Simulation summary

sodium metathioantimonite (NaSbS2) (Pc, no. 7); mBJ; calculated difference between the lowest direct gap and the fundamental band gap in mBJ: 0.03 eV
Ra2Sn (Pnma, no. 62); mBJ; calculated difference between the lowest direct gap and the fundamental band gap in mBJ: 0.00 eV
rhodium diarsenide (RhAs2) (P21/c, no. 14); mBJ; calculated difference between the lowest direct gap and the fundamental band gap in mBJ: 0.04 eV
calcium metaborate (CaB2O4) (C2, no. 5); mBJ; calculated difference between the lowest direct gap and the fundamental band gap in mBJ: 0.08 eV
cubic cadmium difluoride; mBJ; calculated difference between the lowest direct gap and the fundamental band gap in mBJ: 0.39 eV
rock-salt lanthanum monoantimonide; mBJ; calculated difference between the lowest direct gap and the fundamental band gap in mBJ: 0.39 eV
BaCaSn (Pnma); mBJ; calculated difference between the lowest direct gap and the fundamental band gap in mBJ: 0.00 eV
ZrIrSb (F-43m, no. 216); mBJ; calculated difference between the lowest direct gap and the fundamental band gap in mBJ: 0.44 eV
AgIn5Po8 (P-42m, no. 111); mBJ; calculated difference between the lowest direct gap and the fundamental band gap in mBJ: 0.00 eV
ordered WTe1.5Se0.5 (R3m, no. 160); mBJ; calculated difference between the lowest direct gap and the fundamental band gap in mBJ: 0.03 eV
Ba2AuSb (Fm-3m, no. 225); mBJ; calculated difference between the lowest direct gap and the fundamental band gap in mBJ: 0.30 eV
NiHfS2 (Pnma, no. 62); mBJ; calculated difference between the lowest direct gap and the fundamental band gap in mBJ: 0.05 eV
CsSbSe2 (P21/c, no. 14); mBJ; calculated difference between the lowest direct gap and the fundamental band gap in mBJ: 0.22 eV
CaLa4Sb4Te (I4/mmm, no. 139); mBJ; calculated difference between the lowest direct gap and the fundamental band gap in mBJ: 0.02 eV
Li2SiS3 (Cmc21); mBJ; calculated difference between the lowest direct gap and the fundamental band gap in mBJ: 0.10 eV
TlAuSe (Pmma, no. 51); mBJ; calculated difference between the lowest direct gap and the fundamental band gap in mBJ: 0.75 eV
RaBaTe4 (I422, no. 97); mBJ; calculated difference between the lowest direct gap and the fundamental band gap in mBJ: 0.62 eV
Ca2InGa3P4 (P3m1); mBJ; calculated difference between the lowest direct gap and the fundamental band gap in mBJ: 0.97 eV
NiAs-type baria; mBJ; calculated difference between the lowest direct gap and the fundamental band gap in mBJ: 0.05 eV
CaMg2Bi2 (P-3m1, no. 164); mBJ; calculated difference between the lowest direct gap and the fundamental band gap in mBJ: 0.05 eV
TiGeTeSe2 (Pnma, no. 62); mBJ; calculated difference between the lowest direct gap and the fundamental band gap in mBJ: 0.06 eV